First-principles data

Q: What does DFT-r2SCAN give for substitutional N on the O site in a W(110)/monoclinic HfO2(010)/W(110) stack with 5.6 excess O atoms per nm² (9.0 Å from the electrode's outer plane at interface 1, in the monoclinic HfO2, at a site bonded to 3 Hf, 9.4×10¹³ per cm²) (remark: one site in one model; the defect moves or rebonds away from this site; includes a wider rearrangement of the stack; not checked against measurements)?
A: The formation energy at the electrode's Fermi level (against N2 molecules and O2 molecules) is 3.68 eV.